PBEsol gives tetragonal Cu₄Si (I4/m, #87) a volume of 11.5 Å³/atom.
r2SCAN gives tetragonal AgCuCdSiS₄ (I4̄, #82) an electronic permittivity by r2SCAN of 6.48.
r2SCAN gives orthorhombic TiRhSi (Pnma, #62) a mean energy of a set of vacancies of 2.24 eV.
HSE06 predicts that tetragonal potassium tetrafluorochlorate (I4/mcm, #140) has a calculated least direct gap of 5.57 eV.
HSE06 gives La2Ni2O5 (C2/c) a net magnetic moment of 0.00 μB/atom.
r2SCAN predicts that orthorhombic Y₄HfN₅ (Immm, #71) has a net magnetic moment of 0.00 μB/atom.
DD-r2SCANH with spin-orbit coupling gives orthorhombic TlAgS (Pnma, #62) an excess of the least direct gap over the band gap by DD-r2SCANH of 0.00 eV.
r2SCAN gives orthorhombic La₃ZnO₆ (Cmc2₁, #36) a volume of 15.9 Å³/atom.